First-principles data

r2SCAN, with a whole hole run on K2PdF4 in C2/m, element: F, hole: whole finished: first inflection point of the F K-edge with a full core hole = 683.7 eV, F K-edge first-peak energy with a full core hole = 684.1 eV, F K-edge XANES first-peak cross section (full core hole) = 0.379 Mb, F K-edge XANES main peak position with a full core hole = 691.0 eV
r2SCAN, with a whole hole run on barium hexafluorostannate (BaSnF6) in R-3, #148, element: F, hole: whole finished: first inflection point of the F K-edge with a full core hole = 686.0 eV, F K-edge first-peak energy with a full core hole = 686.4 eV, F K-edge XANES first-peak cross section (full core hole) = 0.432 Mb, F K-edge XANES main peak position with a full core hole = 690.0 eV